CaRuAl2 (P4/mmm) by r2SCAN => ρ_0λ within the basal plane 16.62 10⁻¹⁶ Ω m², c-axis resistivity scaling figure of merit (ρ_0λ) 22.74 10⁻¹⁶ Ω m²
LaZnSi (I-4m2) by PBEsol => ρ_0λ within the basal plane 24.77 10⁻¹⁶ Ω m², ν_VRH 0.212, speed of sound (longitudinal, polycrystalline) 5.201 km s⁻¹, speed of sound (shear waves, polycrystal) 3.145 km s⁻¹, θ_D from elastic constants 371.9 K
α-Ti (P63/mmc) by WC => ρ_0λ within the basal plane 12.50 10⁻¹⁶ Ω m², c-axis resistivity scaling figure of merit (ρ_0λ) 9.880 10⁻¹⁶ Ω m²
YZnP (P-6m2) by PBEsol => ρ_0λ within the basal plane 70.97 10⁻¹⁶ Ω m², c-axis resistivity scaling figure of merit (ρ_0λ) 56.21 10⁻¹⁶ Ω m², ν_VRH 0.257, speed of sound (longitudinal, polycrystalline) 5.487 km s⁻¹, speed of sound (shear waves, polycrystal) 3.139 km s⁻¹, θ_D from elastic constants 397.8 K